{"compound": "Mo2S3Se", "space_group": "P-6m2", "system": "neutral Se-on-Mo antisite (site 2 of 3), 36-atom simulation cell", "method": "r2SCAN+rVV10", "mean outward shift of the defect site's first shell of neighbours [Å]": 0.129, "largest shift of a host atom [Å]": 0.170}
{"compound": "Hf4SiC2", "space_group": "Cmcm", "method": "PET-MAD-S 1.6 (machine-learned potential)", "bulk modulus [GPa]": 169}
{"compound": "NbWMoCo5", "space_group": "Amm2", "system": "neutral Co vacancy (site 1 of 3), 32-atom simulation cell", "method": "DFT (r2SCAN)", "remark": "doubtful", "density of states within about 0.4 eV of the Fermi level [states/eV per atom]": 0.877, "spin polarisation near the Fermi level [%]": -11.49, "net spin moment of the cell [μB]": 13.1, "largest spin moment on one atom [μB]": 1.591}
{"compound": "Mo12Sn3Pb", "space_group": "Fm-3", "method": "DFT (r2SCAN)", "volume [Å³ per atom]": 16.7}